RPBE predicts that the (10-12) surface of LaCuPb (P63mc) has a C adsorption energy (RPBE) of 2.30 eV.

LDA gives hydrogen at 280 °C in copper with 500 ppm added scandium a diffusion barrier of 0.406 eV, a trap binding energy of 0.0865 eV and a log₁₀ of the effective diffusivity D_eff in m²/s of -9.983.